Computed values

PBEsol on r2SCAN+rVV10 geometries predicts that a shorted capacitor of polar (Pca21) Hf0.5Zr0.5O2 (001) on Ti-ended TiN(111) and under Mo(110) (8 cation planes thick, ordered alloy, rock-salt TiN and bcc Mo strained to fit the film, abrupt single-domain model, polarization counted from cubic fluorite, polarized away from the top interface) (remark: the same calculation in HSE06 missed its lab check; the film became distorted at an interface) has an electron SBH at the interface on the tail side of the polarization vector of 1.26 eV, an electron Schottky barrier height with polarization pointing toward the interface of 0.30 eV, a hole barrier Φ_h at the interface with negative bound polarization charge of 2.74 eV and a hole Schottky barrier height with polarization pointing toward the interface of 3.69 eV.
HISS predicts that O interstitial near the interface of a-Al2O3 and the (-201) face of β-phase Ga2O3 (4.2 Å into the β-Ga2O3 from interface 1, bonded to 2 O at charge +2, bonded to 3 Ga at charge -2) (remark: one site in one model; its depth differs with its charge; the same calculation in HSE06 missed its lab check) has a (+2/+1) trap energy level above the β-Ga2O3 valence band (E_T − E_V) of 1.23 eV and a (+1/0) trap energy level above the β-Ga2O3 valence band (E_T − E_V) of 1.99 eV.
transition-state theory on PBEsol with r2SCAN+rVV10's prefactor predicts that O/GaN(10-10) (single adatom, bare surface) (remark: the same calculation in r2SCAN+rVV10 missed its lab check on barriers; the program warned about an electronic state) has a site-to-site jump frequency per path along the easiest direction at 25 °C of 7.2e-15 s⁻¹, a site-to-site jump frequency per path along the easiest direction at 100 °C of 2.4e-09 s⁻¹, a site-to-site jump frequency per path along the easiest direction at 250 °C of 0.0051 s⁻¹ and a site-to-site jump frequency per path along the easiest direction at 400 °C of 16 s⁻¹.
harmonic transition-state theory on rev-vdW-DF2 gives SiH3Cl* → SiH2Cl* + H* on Ni/Si-terminated NiSi(111) with 1.3 iPr-amd per nm² (1.54 nm² cell, iPr-amd: N,N'-diisopropylacetamidinate) (remark: this method missed its lab check on clean surfaces' barriers; getting through the layer probably has a higher barrier; no saddle, as the path falls straight to the products) a log10 of the reverse rate coefficient in s⁻¹ per surface site at 300 °C, for unit coverages of the reacting species of 2.2 and a log₁₀ of the reaction probability per gas-surface collision at 300 °C, without blocking by the layer of -1.3.
r2SCAN on r2SCAN+rVV10 geometries gives intact adsorbed Mo(CO)6 on pristine β-Ga2O3(010) (adsorbed at a surface density of 0.73 × 10¹⁴ per cm²) (remark: the surface is metastable, as it has a lower form) a ΔE_vac relative to the adsorbate-free surface of -0.73 eV.
CCSD(T)//ωB97X-D3(BJ) gives the protolytic elimination of CH4 from Si(CH3)2(OH)2 + H2O to form Si(CH3)(OH)3 in the gas phase (remark: the same calculation in ωB97M-V missed its lab check on activation energies) a H(TS) − H(separated reactants) at 298 K on the singlet (S = 0) surface of 171.9 kJ mol⁻¹.
PBEsol on rescaled r2SCAN geometries gives He bound to the Ti vacancy in orthorhombic TiSi (No. 62) (helium with 7 Si and 6 Ti in its coordination shell) (remark: not checked against measurements) a binding energy of interstitial helium to the vacancy excluding ZPE (positive for attraction) of 2.68 eV and a trapping energy of interstitial helium at the vacancy (positive if trapping is favourable, including r2SCAN zero-point energy) of 2.67 eV.
r²SCAN predicts that the tetragonal polymorph of ZrO2 (P42/nmc) with 12.5% of its cation sites taken by Sc and 6.25% by W (0 GPa, Zr26Sc4W2O64 quasirandom supercell, single configuration) (remark: the same calculation in r2SCAN+rVV10 missed its lab check; the tetragonal cell is distorted, and is tetragonal only on average) has an ε_r^S (static, mean) of 49.6, a smallest principal component of the clamped static dielectric tensor of 22.1, an ε_2^S (static, ε_1^S ≤ ε_2^S ≤ ε_3^S, principal values) of 52.0 and a maximum principal value of the clamped static dielectric tensor (constant strain) of 74.6.